Computed values

Task: estimate the r2SCAN result for a free-standing 0.99 nm thick (110) film of CuAl2 (I4/mcm) (9 atomic layers, both faces Al-terminated and cut 1.35 Å above the next Al layer, with 4.9 O atoms/nm² adsorbed in an ordered layer on the top face).
Answer: relaxed d_1,2 (top layer = 1) 1.529 angstrom, relaxed d_2,3 (top layer = 1) 0.571 angstrom and relaxed d_3,4 (top layer = 1) 0.870 angstrom

Task: estimate the PBE0-D3(BJ)//ωB97X-D3(BJ) result for the gas-phase abstraction reaction of NbCl₅ with SiH₃ to give NbCl₄ and SiH₃Cl (remark: the same calculation in ωB97M-V missed its lab check on transition metals' reaction enthalpies).
Answer: ΔH of reaction at 298 K -165.7 kJ/mol